First-principles data

Crystal; Space group; Case; Method; Result
CuAlSn2P4; I-4; gap: HSE06, wavelength: 589, thickness: 100; r²SCAN with independent particles and HSE06's gap; "difference in optical absorption threshold between polarizations 0.09 eV; optical absorption coefficient α at 589 nm 6.10 per μm; maximum theoretical power conversion efficiency (PCE) of a solar absorber layer 100 nm thick 19.5 %; ε_∞ (IPA) 10.99"
triclinic NbOBr2; P-1; gap: HSE06, wavelength: 589, thickness: 500; r²SCAN with independent particles and HSE06's gap; "difference in optical absorption threshold between polarizations 1.39 eV; optical absorption coefficient α at 589 nm 1.50 per μm; maximum theoretical power conversion efficiency (PCE) of a solar absorber layer 500 nm thick 13.4 %; ε_∞ (IPA) 5.53"
monoclinic CaLuAgS3; C2/m; gap: HSE06, wavelength: 589, thickness: 500; PBEsol with independent particles and HSE06's gap; "difference in optical absorption threshold between polarizations 0.91 eV; optical absorption coefficient α at 589 nm 0.46 per μm; maximum theoretical power conversion efficiency (PCE) of a solar absorber layer 500 nm thick 12.1 %; ε_∞ (IPA) 7.00"
hexagonal CsK4LiSb2; P63/mmc; gap: G0W0, wavelength: 589, thickness: 50; r²SCAN+rVV10 with independent particles and G0W0's gap; "difference in optical absorption threshold between polarizations 0.06 eV; optical absorption coefficient α at 589 nm 5.97 per μm; maximum theoretical power conversion efficiency (PCE) of a solar absorber layer 50 nm thick 13.6 %; ε_∞ (IPA) 5.44"
cubic LiRaF3; Pm-3m; gap: HSE06, wavelength: 193, thickness: 500; r²SCAN with independent particles and HSE06's gap; "difference in optical absorption threshold between polarizations 0.00 eV; optical absorption coefficient α at 193 nm 0.00 per μm; ε_∞ (IPA) 2.50; reciprocal dispersive power 100.4"
rhombohedral RbTaB6O12; R-3c; gap: HSE06, wavelength: 173, thickness: 500; r²SCAN+rVV10 with independent particles and HSE06's gap; "difference in optical absorption threshold between polarizations 0.05 eV; optical absorption coefficient α at 173 nm 71.16 per μm; ε_∞ (IPA) 2.83; reciprocal dispersive power 51.1"
tetragonal BaTeS2; P-421m; gap: HSE06, wavelength: 589, thickness: 500; r²SCAN with independent particles and HSE06's gap; "difference in optical absorption threshold between polarizations 0.12 eV; optical absorption coefficient α at 589 nm 0.04 per μm; maximum theoretical power conversion efficiency (PCE) of a solar absorber layer 500 nm thick 12.8 %; ε_∞ (IPA) 7.46"
Cd3Ti4S8Cl6; C2/m; -; r²SCAN+D4 with independent particles and HSE06's gap; difference in optical absorption threshold between polarizations 0.04 eV
monoclinic KH4ClF4; C2; gap: G0W0, wavelength: 157, thickness: 500; r²SCAN+rVV10 with independent particles and G0W0's gap; "difference in optical absorption threshold between polarizations 0.42 eV; optical absorption coefficient α at 157 nm 0.00 per μm; ε_∞ (IPA) 1.92; reciprocal dispersive power 114.9"
tetragonal WOCl4; I4; -; r²SCAN+D4 with independent particles and HSE06's gap; difference in optical absorption threshold between polarizations 0.11 eV
Ba3LuSb2O9; Immm; gap: G0W0, wavelength: 311, thickness: 500; r²SCAN with independent particles and G0W0's gap; "difference in optical absorption threshold between polarizations 0.55 eV; optical absorption coefficient α at 311 nm 9.73 per μm; ε_∞ (IPA) 4.20; reciprocal dispersive power 21.1"
trigonal Ba2MgMoN4; P3121; gap: HSE06, wavelength: 589, thickness: 500; PBEsol with independent particles and HSE06's gap; "difference in optical absorption threshold between polarizations 0.10 eV; optical absorption coefficient α at 589 nm 0.00 per μm; ε_∞ (IPA) 5.82; reciprocal dispersive power 14.6"
NaAuF4; I4/mcm; gap: HSE06, wavelength: 589, thickness: 500; r²SCAN with independent particles and HSE06's gap; "difference in optical absorption threshold between polarizations 0.05 eV; optical absorption coefficient α at 589 nm 0.00 per μm; ε_∞ (IPA) 2.65; reciprocal dispersive power 41.3"
orthorhombic CsScO2; Pna21; gap: HSE06, wavelength: 589, thickness: 500; r²SCAN+rVV10 with independent particles and HSE06's gap; "difference in optical absorption threshold between polarizations 0.01 eV; optical absorption coefficient α at 589 nm 0.00 per μm; ε_∞ (IPA) 3.24; reciprocal dispersive power 38.0"
orthorhombic K2SnO3; Pnma; gap: HSE06, wavelength: 589, thickness: 500; r²SCAN with independent particles and HSE06's gap; "difference in optical absorption threshold between polarizations 0.44 eV; optical absorption coefficient α at 589 nm 0.00 per μm; ε_∞ (IPA) 2.94; reciprocal dispersive power 30.9"
tetragonal HgGaBSe4; I-4; gap: G0W0, wavelength: 589, thickness: 500; r²SCAN+rVV10 with independent particles and G0W0's gap; "difference in optical absorption threshold between polarizations 0.23 eV; optical absorption coefficient α at 589 nm 0.00 per μm; maximum theoretical power conversion efficiency (PCE) of a solar absorber layer 500 nm thick 14.1 %; ε_∞ (IPA) 7.23"
tetragonal LiAlSn2As4; I-4; gap: G0W0, wavelength: 589, thickness: 100; r²SCAN+rVV10 with independent particles and G0W0's gap; "difference in optical absorption threshold between polarizations 0.05 eV; optical absorption coefficient α at 589 nm 5.64 per μm; maximum theoretical power conversion efficiency (PCE) of a solar absorber layer 100 nm thick 19.7 %; ε_∞ (IPA) 9.95"
monoclinic Li3S2; P21/c; gap: HSE06, wavelength: 330, thickness: 500; r²SCAN with independent particles and HSE06's gap; "difference in optical absorption threshold between polarizations 0.31 eV; optical absorption coefficient α at 330 nm 3.01 per μm; maximum theoretical power conversion efficiency (PCE) of a solar absorber layer 500 nm thick 1.1 %; ε_∞ (IPA) 4.00; reciprocal dispersive power 20.2"
rhombohedral Ag5Au3S4; R-3m; gap: HSE06, wavelength: 800, thickness: 500; r²SCAN with independent particles and HSE06's gap; "difference in optical absorption threshold between polarizations 0.11 eV; optical absorption coefficient α at 800 nm 0.00 per μm; maximum theoretical power conversion efficiency (PCE) of a solar absorber layer 500 nm thick 16.5 %; ε_∞ (IPA) 8.61"
trigonal NaSiC2; P-3m1; gap: HSE06, wavelength: 589, thickness: 500; r²SCAN with independent particles and HSE06's gap; "difference in optical absorption threshold between polarizations 1.76 eV; optical absorption coefficient α at 589 nm 6.74 per μm; maximum theoretical power conversion efficiency (PCE) of a solar absorber layer 500 nm thick 24.1 %; ε_∞ (IPA) 5.10"
RbNaSn2P2; P-3m1; -; r²SCAN with independent particles and HSE06's gap; difference in optical absorption threshold between polarizations 0.85 eV
monoclinic Y2TiSiO7; Cm; gap: HSE06, wavelength: 589, thickness: 500; r²SCAN with independent particles and HSE06's gap; "difference in optical absorption threshold between polarizations 0.03 eV; optical absorption coefficient α at 589 nm 0.00 per μm; ε_∞ (IPA) 3.27; reciprocal dispersive power 44.9"
monoclinic BaBO2(OH); P21/c; gap: HSE06, wavelength: 589, thickness: 500; r²SCAN with independent particles and HSE06's gap; "difference in optical absorption threshold between polarizations 0.59 eV; optical absorption coefficient α at 589 nm 0.00 per μm; ε_∞ (IPA) 2.90; reciprocal dispersive power 63.3"
ZnAl2Se4; Pmm2; gap: HSE06, wavelength: 589, thickness: 500; r²SCAN with independent particles and HSE06's gap; "difference in optical absorption threshold between polarizations 0.94 eV; optical absorption coefficient α at 589 nm 0.00 per μm; maximum theoretical power conversion efficiency (PCE) of a solar absorber layer 500 nm thick 8.4 %; ε_∞ (IPA) 5.70"